| Formula | System | Theory | Remark | Change in electron Schottky barrier height on polarization reversal (P away from minus toward the electrode) [eV] |
|---|---|---|---|---|
| ferroelectric Pca2_1 ZrO2(001) film sandwiched between W(110) electrodes under short-circuit conditions | 8 cation planes thick, bcc W strained to fit the film, abrupt single-domain model, polarization counted from cubic fluorite, with 1/2 H added for each outermost cation at its top interface, at the bottom electrode | TASK on r2SCAN+rVV10 geometries | the same calculation in r2SCAN+rVV10 missed its lab check; includes any change in the interface's bonding | -0.38 |